DFT results

(11-22) W2Ni3Si Laves phase surface / r2SCAN (remark: on (11−22), with the saddle 1.04 eV below the gas) / r²SCAN barrier height Eb for dissociative chemisorption of gaseous H2S: 0.00 eV
(100) BiPdSe surface (P2_13, cubic) / RPBE / adsorption energy of atomic oxygen at the GGA-RPBE level: 1.80 eV / ΔE_CO* (RPBE): -0.39 eV / RPBE adsorption energy difference ΔE_O − ΔE_CO: 2.185 eV
Ca23Ge4SbO32 (Amm2, orthorhombic) / HSE06 / ΔEf: -2.66 eV/atom
PtCr2O8 (P-3, trigonal) / r2SCAN+rVV10 / modulus of rigidity: 26 GPa / E: 61 GPa
La4ThN5 (I4/m, tetragonal), without spin polarization / r2SCAN / volume: 18.3 Å^3/atom
zinc(II) oxide (F-43m, cubic) / r2SCAN / ΔEf: -1.62 eV/atom; vs experimental value: ZnO (P63mc): formation enthalpy -348.28 kJ/mol (298.15 K)
chalcopyrite AgGaS2 (I-42d) / DD-RSH-CAM with spin-orbit coupling / calculated band-gap energy: 2.82 eV; vs experimental value: band gap 2.7 eV (chalcopyrite, 298 K)
(310) Ta5GeSi2 surface (I4/mcm, tetragonal) / r2SCAN / work function φ: 4.12 eV
PdGe2 (I4/mcm, tetragonal) / r2SCAN / volume: 16.8 Å^3/atom
Sc5Te2 (Cmcm, orthorhombic) / r2SCAN+rVV10 (remark: the magnetic order is undecided) / largest local moment: 0.46 μB / μ0M: 0.08 T / abs((N_↑ − N_↓)/(N_↑ + N_↓)) at EF: 6 % / ferromagnetic stabilization energy relative to the lowest competing magnetic order: 0.0 meV per magnetic atom
(001) B19 MoRh surface / the study of adsorption in BEEF-vdW (on RPBE's structures) / BEEF-vdW ensemble uncertainty in the O adsorption energy: 0.15 eV / BEEF-vdW ensemble uncertainty in the N adsorption energy: 0.28 eV / Bayesian error estimate (BEEF-vdW) for the difference in nitrogen and oxygen adsorption energies: 0.28 eV
Ba2SrTi2O7 (I4/mmm, tetragonal) / G0W0@r2SCAN / calculated Eg^QP (G₀W₀): 3.77 eV